DFT-PBEsol gives tetragonal MnCoZn4 (P4/mmm) (uniaxial [100] strain of -3%, laterally clamped) (remark: without LO-TO splitting) a highest Γ-point phonon frequency of 276 cm-1.

SOGGA predicts that trigonal TiWP2 (P-3m1) (remark: without LO-TO splitting) has a highest Γ-point phonon frequency of 433 cm-1.

DFT-PBEsol gives triclinic CuInPbTe3Se (P1) (with the lattice vectors of CuInSnTe3Se) (remark: without LO-TO splitting) a highest Γ-point phonon frequency of 199 cm-1.

rVV10 predicts that rhombohedral Cu2TeBr6 (R-3) (remark: without LO-TO splitting) has a highest Γ-point phonon frequency of 193 cm-1.

MACE-MPA-0 (machine-learned potential) predicts that rhombohedral NaDyS2 (R-3m) ((11-20)-plane biaxial strain: +2%, cell clamped out of plane) (remark: without LO-TO splitting) has a highest Γ-point phonon frequency of 256 cm-1.

rVV10 predicts that SbTeCl (C2/m) (remark: without LO-TO splitting) has a highest Γ-point phonon frequency of 175 cm-1.

PET-OMat-S (machine-learned potential) gives La3Y3InGa2Ge3 (C2) (+1.5% biaxial strain in the (001) plane) (remark: without LO-TO splitting) a highest Γ-point phonon frequency of 177 cm-1.

PET-OMat-S (machine-learned potential) gives KAsO3 (R-3) (remark: without LO-TO splitting) a highest Γ-point phonon frequency of 695 cm-1.

DFT-PBEsol predicts that Na3VH6 (R-3) (on the lattice of Na3CrH6) (remark: without LO-TO splitting) has a highest Γ-point phonon frequency of 1659 cm-1.

DFT-r2SCAN gives trigonal Mg2SrS3 (P-3m1) (remark: without LO-TO splitting) a highest Γ-point phonon frequency of 361 cm-1.

DFT-PBEsol predicts that tetragonal TiW2Ir (P42/mmc) (remark: without LO-TO splitting) has a highest Γ-point phonon frequency of 391 cm-1.

SevenNet-l3i5 (machine-learned potential) gives tetragonal GdTeSe2O (P4/nmm) (with the lattice vectors of LaTeSe2O) (remark: without LO-TO splitting) a highest Γ-point phonon frequency of 400 cm-1.